Within r2SCAN with HSE06 band edges, interstitial H in CCa$_4$N$_4$ (Pnma, no. 62) (in the growth environment that most promotes this defect) is found to have a formation energy with Fermi level in mid gap of 0.38 eV.
Within r2SCAN+rVV10 with HSE06 band edges, O on Te's site in K2Te3 (Pnma) (site 4c at 0.24 0.25 0.79) (remark: further charges may be stable) is found to have a unpaired electrons (charge +1) of 1, a unpaired electrons (charge 0) of 0.00 and a unpaired electrons (charge -2) of 0.00.
The (101) surface of LiScF4 (I41/a) (ending in F over Li, from the bulk band edges) was studied in r²SCAN, where its ionization energy equals 9.66 eV.
the Gd$_5$O$_{12}$Y$_3$ (111) surface (I2$_1$2$_1$2$_1$, no. 24) (top layer 3 O, then 3 O and 3 O, from the bulk band edges) was studied in r²SCAN, where its ionization energy equals 5.89 eV.
Within r²SCAN, the (001) surface of Sc4HfAg3 (P4/mmm) (ending in Ag over Sc, Ag and Sc and, on the other side, ending in Sc over Hf) is found to have a mean surface energy of 1.25 J/m² and a mean tensile surface stress averaged over directions of 1.0 N/m.
the MgO$_6$Pd$_2$Pt (110) surface (Cmmm, no. 65) (top layer O, then PdPt) was studied in r²SCAN, where its work function equals 5.02 eV.
A Mg dopant on an Al site in AlInTe$_3$ (Cc, no. 9) (in the growth environment that most promotes this defect) was studied in r2SCAN+rVV10 with HSE06 band edges, where its formation energy with Fermi level in mid gap equals 0.30 eV.
A Li dopant on a Zn site in HgSe$_4$Zn$_3$ (Pmn2$_1$, no. 31) (4b position, fractional coordinates 0.25, 0.34, 0.49) was studied in r2SCAN+rVV10 with HSE06 band edges, where its transition level above valence band (0/-1) equals 0.06 eV and its transition level below conduction band (0/-1) equals 1.63 eV.
An isolated Cu impurity in Rh was studied in r²SCAN (remark: it replaces Rh), where its heat of solution from its element equals 0.30 eV, its heat of solution at saturation equals 0.30 eV, its change of volume equals -1.5 Å³ per solute atom and its strongest binding with a neighbouring vacancy equals -0.06 eV.
Within r2SCAN+U, the F$_6$NiPt (10$\bar{1}$4) surface (R$\bar{3}$, no. 148) (top layer half a plane of F, then half a plane of F and NiPtF$_2$, from the bulk band edges) is found to have an electron affinity of 6.43 eV.
The Si–H complex (Si$_\text{Ga}$–H$_\text{i}$) in CuAu-type As$_2$GaIn (modeled as an ordered alloy) was studied in r²SCAN (remark: Si_Ga–H_i(+2) can rearrange into a lower defect), where its metastable transition level above valence band (+2/+1) equals 0.35 eV.
The (10-12) surface of CaZn2Sb2 (P-3m1) (ending in half a plane of Ca over Zn) was studied in r2SCAN+rVV10, where its outer atoms move out from slab middle (Ca) equals -0.26 Å.
An Al-on-Hg antisite in defect chalcopyrite Al$_2$HgSe$_4$ (in the growth environment that most promotes this defect) was studied in r2SCAN with HSE06 band edges (remark: further charges may be stable), where its formation energy with Fermi level at valence band top (charge +1) equals -1.51 eV.
In vacancy in CdInPSe (R3m) was studied in r2SCAN+rVV10 with HSE06 band edges, where its unpaired electrons (charge +3) equals 0.00, its unpaired electrons (charge +1) equals 0.00, its unpaired electrons (charge -1) equals 0.00, its unpaired electrons (charge -2) equals 1 and its unpaired electrons (charge -3) equals 0.00.
Within HSE06, a vacancy of Y next to interstitial H in cubic Y2O3 (Ia-3) (remark: the host may rearrange around v_Y–H_i(+2)) is found to have a net spin moment (charge +2) of 2 μB.
the Ge$_2$Ir$_2$Sr (101) surface (I4/mmm, no. 139) (top layer half a plane of Sr, then Ir) was studied in r²SCAN, where its surface energy equals 1.48 J/m².